{"formula": "unmodified WO3(001) in the monoclinic phase", "case": "ordered monolayer of the carboxylic acid C8H8O2 (R-COOH → RCOO* + H*, R = benzyl, H* on a surface anion), 1.84 molecules per nm², 1 per cell", "xc": "BEEF-vdW on rev-vdW-DF2 geometries", "remark": "this kind of calculation missed its lab check; such changes were mostly too negative; protons moved, so the layer isn't quite the equation's product", "change in work function on coating (the step in the vacuum level, with no band bending) [eV]": -1.27}
{"formula": "fluorinated monoclinic ZrO2(-111), with 18.0 F per nm²", "case": "ligand transfer F* + Al(C2H5)3 → C2H5* + AlF(C2H5)2, which hands C2H5 to a top Zr atom (originally bonded to 5 F and 3 O), 1.33 nm² cell", "xc": "rev-vdW-DF2//r2SCAN+rVV10", "remark": "not checked against measurements; the starting site has a lower form; the surface is metastable, as it has a lower form", "energy of the most strongly bound state found (relative to the separated reactants) [eV]": -1.57, "reaction energy (from the most strongly bound state found to the separated products) [eV]": 1.66}
{"formula": "Al-terminated D023-ZrAl3(110) covered by a CH3O adlayer", "case": "1.47 nm² cell", "xc": "RPBE//rev-vdW-DF2", "remark": "not checked against measurements", "mean formation energy per adsorbate (0.7 per nm², against CH4(g), H2O(g) and H2(g)) [eV]": -0.01, "mean formation energy per adsorbate (2.7 per nm², against CH4(g), H2O(g) and H2(g)) [eV]": 0.09, "mean formation energy per adsorbate (4.1 per nm², against CH4(g), H2O(g) and H2(g)) [eV]": 0.24, "mean formation energy per adsorbate (5.4 per nm², against CH4(g), H2O(g) and H2(g)) [eV]": 0.34}
{"formula": "4H-silicon carbide", "case": "antisite Si on the C sublattice complexed with Sc incorporated on the Si sublattice, 4H polytype, charge 0, spin 1/2, on the quasi-cubic site of C and the quasi-cubic site of Si, about C3v symmetry, nucleus: Si with 4 C at 1.90 Å, 3.22 Å from the atom with the most spin", "xc": "r2SCAN on HSE06 geometries", "remark": "the isotropic part lacks core polarization", "isotropic ²⁹Si hyperfine coupling a [MHz]": -25.8, "axial ²⁹Si hyperfine coupling b (A∥ = a + 2b) [MHz]": -0.31}
{"formula": "dissociation of adsorbed Rh(CH2CHCH2)(CO)2 into adsorbed Rh(CO)2 and CH2CHCH2 on the Al/Rh-terminated RhAl(110) surface bearing 5.9 CH3 per nm²", "case": "1.01 nm² cell", "xc": "RPBE//rev-vdW-DF2", "remark": "the barrier may be too high, as the path starts above the reactants' lowest state; the layer rearranges into a higher form than its reference, and a lower one may exist; the saddle is mainly another motion than the bond's breaking; the reactant is unbound in this method, so this means little", "activation barrier from the adsorbed reactant [eV]": 2.11}
{"formula": "single Nb adatom on monolayer MoSe2", "xc": "rev-vdW-DF2", "remark": "the same calculation in r2SCAN+rVV10 missed its lab check on metal adatoms; a closer site of lower spin may have been missed", "adsorption energy from the free atom (negative if bound) [eV]": -2.450}
{"formula": "a Ge dangling bond (backed by two Si and one Ge) near the interface of SiO2 on relaxed Si0.5Ge0.5(001)", "case": "0.5 Å into the Si0.5Ge0.5 from interface 2, total charge 0, reaction: Ge-H → H in one of that atom's back bonds", "xc": "r2SCAN + transition-state theory with a kT/h prefactor", "remark": "one path at one site in one model; the same calculation in HSE06 missed its lab check", "log10 of the zero-point-corrected forward rate per second (at 125 °C)": -4.3, "log10 of the zero-point-corrected forward rate per second (at 400 °C)": 3.0}
{"formula": "the aqueous cleavage of the Si-N bond of Si(NH2)3-NH2 (a cluster model of silicon nitride) by water", "case": "no further explicit waters, etchant at 1 mol/L, associative path", "xc": "ωB97M-V/C-PCM//B3LYP-D4", "remark": "this method missed its lab check; ωB97M-V's Si-N barriers are far below those from measured etch rates", "Gibbs energy barrier at 25 °C (largest rise from the reactants or any minimum reached first) [kJ/mol]": 108.3, "log10 of the Eyring rate per bond in s⁻¹ (25 °C, in pure water)": -6.2}
{"formula": "diamond (carbon)", "case": "Ar interstitial, neutral", "xc": "r2SCAN meta-GGA", "distance from Ar to C (the nearest C) [Å]": 1.47, "stretching force constant between Ar and C (the nearest C) [eV/Å²]": 49.0, "distance from Ar to C (the 2nd to 3rd nearest C) [Å]": 1.69, "stretching force constant between Ar and C (the 2nd to 3rd nearest C) [eV/Å²]": 16.7}
{"formula": "amorphous In-Ga-Zn oxide (In:Ga:Zn = 2:3:1)", "case": "O atom (bonded to 1 In and 2 Ga; 2.86 Å from the defect) at interstitial H (charge -1; as a hydroxyl; nearest metals Ga at 2.5 Å, In at 2.6 Å, In at 2.7 Å, In at 3.0 Å and In at 3.2 Å)", "xc": "r2SCAN meta-GGA", "remark": "not checked against measurements; a learned potential made the glass; it may ionize in a larger cell; metals trap two of the electrons, and in HSE06 such forms are almost never as stable as charge +1; without the cell's charged background, about 0.2 eV higher per unit of positive charge; with the core hole its sign may differ", "initial-state O 1s binding-energy shift (relative to its element's mean in the defect-free film) [eV]": -0.39, "initial-state O 1s binding-energy shift (relative to the same atom without the defect) [eV]": -0.49}
{"formula": "IGZO (InGaZnO4)", "sg": "P2/m, no. 10", "case": "In vacancy complexed with Mg incorporated on the Zn sublattice, with its cations ordered, on the In site with 6 O neighbours at a mean 2.19 Å, net spin 1 μB at charge 0 and 2 μB at charge -1, in a metastable form at charge 0", "xc": "HISS", "remark": "the same atoms are lower as another defect; may be a broken-symmetry spin state; the pair isn't bound at some charges; from an extrapolated curve; such values missed their lab check", "relaxation energy (charge 0, from the geometry of charge -1) [eV]": 0.97, "Huang Rhys factor (charge 0, from the geometry of charge -1)": 38}
{"formula": "aluminum nitride (AlN)", "case": "Zn incorporated on the Al sublattice complexed with Ca incorporated on the Al sublattice, in its lowest form at each charge", "xc": "HSE06 hybrid DFT", "remark": "the spin is unsure; not checked against measurements", "lowest principal value of the elastic dipole (positive if it expands the crystal) (charge +1, Fermi level at the valence band top) [eV]": 19.0, "middle principal value of the elastic dipole (positive if it expands the crystal) (charge +1, Fermi level at the valence band top) [eV]": 20.4, "highest principal value of the elastic dipole (positive if it expands the crystal) (charge +1, Fermi level at the valence band top) [eV]": 23.4}